compound  space group  case  functional  remark  result  experimental value
monoclinic Al2O3 (aluminium oxide)  C2/c, monoclinic  (010) facet, 11.5 Å film  DFT-LDA  -  electron affinity χ 3.62 eV  Al2O3 (phase not stated): electron affinity 1.92 eV
monoclinic IrNiSe4  C2/m, monoclinic  S replacing Se (SSe) (next to 2 Ir and 1 Ni), 1 in 24  PET-OMat-S (machine-learned potential)  doubtful: it includes the strain energy of another functional's geometry  ΔE_sub -0.02 eV  -
tetragonal Al2IrMn2PtRh2  P-4m2, tetragonal  -  HSE06 hybrid DFT  -  magnetization M 1.18 Bohr magnetons per atom  -
LaV2Si2C  P4/mmm  Al substituting for Si, 1 in 8  DFT-LDA  doubtful: it includes the strain energy of another functional's geometry  ΔE_sub 0.71 eV  -
Sc2SnZn2  -  film with its surfaces parallel to the (100) planes, about 10 Å thick (on the ordered crystal's own axes)  v2-sregTM  -  average DOS within approximately ±0.2 eV of the Fermi level 0.686 states/eV per atom  -
orthorhombic Ag2AlBaSe4(100) surface  I222, orthorhombic  10.4 Å film  mTASK  doubtful: a label or description may not fit the structure that was computed  work function Φ 5.61 eV  -
rhombohedral Al2GaInO6  R-3, rhombohedral  Ti replacing In (TiIn), 1 in 4  HSE06 hybrid DFT  doubtful: it includes the strain energy of another functional's geometry  ΔE_sub -3.82 eV  -
tetragonal AuIr2Zn3  P4/mmm, tetragonal  -  HISS  -  average DOS within approximately ±0.2 eV of the Fermi level 0.188 states/eV per atom  -
Y2FeC2  C2/m  (010) surface, 10.0 Å film  DFT (PBEsol)  -  magnetization M 0.21 Bohr magnetons per atom  -
BaMgAu2Zn  -  (100) film, about 9 Å thick, with Ag for the outermost Au  r2SCAN meta-GGA  -  work function Φ 3.28 eV  -
tetragonal CSi7  I-42m, tetragonal  -  HISS  -  calculated direct band gap 1.294 eV  -
orthorhombic OSiTi3  Cmcm, orthorhombic  Br replacing O (BrO), 1 in 6  r2SCAN meta-GGA  -  average DOS within approximately ±0.4 eV of the Fermi level 0.501 states/eV per atom  -